## MoO₂Br₂ + N₂H₄ → MoO₂(NH₂NH)Br + HBr (gas-phase protonolysis)
r2SCAN-D4//ωB97X-D3(BJ) results
remark: the same calculation in ωB97M-V missed its lab check on activation energies
transition-state enthalpy at 298 K (relative to the separated reactants, singlet path, step 1 of 2): -4.8 kJ/mol

## RhCl(CO)₂ + N₂H₄ → Rh(NH₂NH)(CO)₂ + HCl (gas-phase protonolysis)
CCSD(T)//ωB97X-D3(BJ) results
remark: the same calculation in ωB97M-V missed its lab check on activation energies; its basis overbinds saddles with such heavy atoms, so the barrier is probably too low
transition-state enthalpy at 298 K (relative to the separated reactants, singlet path, step 1 of 2): -58.8 kJ/mol

## gas-phase reaction HfCl4 + SiH3OSiOSiH3 → Hf(SiCl(OSiH3)2)Cl3, second reactant: a molecular model of a twofold Si, which is a silylene; surface modeled: silica
CCSD(T)//ωB97X-D3(BJ) results
remark: not checked against measurements; its basis overbinds saddles with such heavy atoms, so the barrier is probably too low
transition-state enthalpy at 298 K (relative to the separated reactants, singlet path, step 1 of 2): -47.3 kJ/mol

## the gas-phase silylation Pt(acac)2 + SiH4 → Pt(SiH3)(acac) + Hacac, Hacac: acetylacetone (enol), acac: acetylacetonate
PBE0-D3(BJ)//ωB97X-D3(BJ) results
remark: not checked against measurements; a far lower saddle may exist
transition-state enthalpy at 298 K (relative to the separated reactants, singlet path, step 2 of 2): 41.2 kJ/mol

## gas-phase ligand-exchange reaction NbCl₅ + Al(C₂H₅)₃ → Nb(C₂H₅)Cl₄ + Al(C₂H₅)₂Cl
ωB97M-V//ωB97X-D3(BJ) results
remark: not checked against measurements
transition-state enthalpy at 298 K (relative to the separated reactants, singlet path, step 2 of 2): -81.5 kJ/mol

## gas-phase ligand-exchange reaction WF₆ + BH₃ → WHF₅ + BH₂F
r2SCAN-D4//ωB97X-D3(BJ) results
remark: not checked against measurements
transition-state enthalpy at 298 K (relative to the separated reactants, singlet path, step 1 of 2): 22.3 kJ/mol

## the gas-phase ligand exchange IrF6 + SiH3N(CH3)2 → Ir(N(CH3)2)F5 + SiH3F
PW6B95-D3(BJ)//ωB97X-D3(BJ) results
remark: not checked against measurements; part of the path wasn't followed, so the barrier may be higher; strong spin-orbit coupling is left out
transition-state enthalpy at 298 K (relative to the separated reactants, doublet path): -29.1 kJ/mol

## gas-phase reaction HCl + Si(NH2)4 → NH3 + SiCl(NH2)3, second reactant: a molecular model of an amino group; surface modeled: silicon nitride
ωB97M-V//ωB97X-D3(BJ) results
remark: not checked against measurements
transition-state enthalpy at 298 K (relative to the separated reactants, singlet path, step 2 of 2): -17.3 kJ/mol

## the gas-phase ligand exchange IrF6 + Zn(C2H5)2 → Ir(C2H5)F5 + Zn(C2H5)F
ωB97M-V//ωB97X-D3(BJ) results
remark: not checked against measurements; one step's saddle wasn't found in DFT; strong spin-orbit coupling is left out
transition-state enthalpy at 298 K (relative to the separated reactants, quartet path, step 2 of 2): -138.2 kJ/mol

## oxidative addition reaction Ru(C₆H₆) + H₂ → RuH₂(C₆H₆) in the gas phase
PW6B95-D3(BJ)//ωB97X-D3(BJ) (ωB97X-V for some structures) results
remark: the same calculation in ωB97M-V missed its lab check on activation energies; DFT didn't confirm the whole path
transition-state enthalpy at 298 K (relative to the separated reactants, triplet path, step 2 of 2): -43.8 kJ/mol

## the gas-phase silylation RhCp(CO)2 + SiH4 → Rh(SiH3)(CO)2 + CpH
ωB97M-V//ωB97X-D3(BJ) results
remark: not checked against measurements; a lower saddle may exist
transition-state enthalpy at 298 K (relative to the separated reactants, singlet path, step 1 of 2): 130.6 kJ/mol

## MoO₂Br₂ + HCHO → Mo(HCOO)(OH)Br₂ (addition, gas phase)
CCSD(T)//ωB97X-D3(BJ) results
remark: not checked against measurements; its basis overbinds saddles with such heavy atoms, so the barrier is probably too low
transition-state enthalpy at 298 K (relative to the separated reactants, triplet path, step 2 of 2): 274.1 kJ/mol